Computed values

* LaAtBr₂ in No. 11: r2SCAN+rVV10 mean La Bader volume 21.6 Å3, mean At Bader volume 49.2 Å3, mean Br Bader volume 32.5 Å3
* Tl₃Ba₂PaO₆ in No. 12: r2SCAN effective mass of holes in the b direction 0.92 mₑ, hole effective mass at 6° from the c* axis 1.0 mₑ, effective mass of holes at 6° to the a-axis 2.9 mₑ
* LiMgF₃ in No. 161: r2SCAN shortest Li–F bond length 1.92 angstrom, shortest Mg–F bond length 1.96 angstrom
* ScCo6Ga5 in Cmmm: r2SCAN total magnetic moment per atom 0.00 Bohr magnetons per atom